Computed values

TiPd$_{2}$Co (space group P4/mmm) | DFT (PBEsol) | mean atomic volume 13.4 Å^3/atom
SrCaMg$_{2}$Cu$_{4}$ (space group P4/mmm), uniaxial [100] strain of +1% | r2SCAN meta-GGA | mean atomic volume 19.8 Å^3/atom
Pb5HgSe3Te3 (space group P3m1) | HSE06 hybrid DFT | mean atomic volume 31.1 Å^3/atom
La$_{4}$FeAg$_{2}$ (space group C2/m), at 6 GPa | DFT (PBEsol) | mean atomic volume 22.9 Å^3/atom
ZrTa$_{2}$TiO$_{8}$ (space group P2/m), at 7.5 GPa | SevenNet-l3i5 (machine-learned potential) | mean atomic volume 11.7 Å^3/atom
CdHg$_{4}$Se$_{2}$Te$_{3}$ (space group C2/m) | r2SCAN meta-GGA | mean atomic volume 26.8 Å^3/atom
La$_{2}$BiAs (space group P4/mmm), at 0.5 GPa | SCAN+rVV10 | mean atomic volume 32.4 Å^3/atom
ZnHg$_{2}$SSe$_{2}$ (space group P3m1), at 3 GPa | MS-B86bl | mean atomic volume 20.4 Å^3/atom